DFT results

r²SCAN+rVV10 gives Y2RhBi [P21/m] a states at Fermi level with spin-orbit coupling of 0.18 per eV per atom. r²SCAN predicts that ScZr2Al2 [P4/mbm] has a mean Bader charge (Sc) of 1.31 e, a mean Bader charge (Zr) of 0.75 e and a mean Bader charge (Al) of -1.41 e. r²SCAN predicts that MgZrNiIr [No. 216] has a unscreened plasma energy of free electrons of 5.26 eV, a lowest plasmon of 14.60 eV, a sunlight absorbed by an opaque piece of 42 %, a daylight through a 10 nm film of 35 % and a mean interband ε2 from 800 to 2500 nm of 36. r²SCAN+U+rVV10 gives CoPtCl6 [C2/c] a mean Bader basin volume (Co) of 10.4 Å³, a mean Bader basin volume (Pt) of 14.2 Å³ and a mean Bader basin volume (Cl) of 26.0 Å³.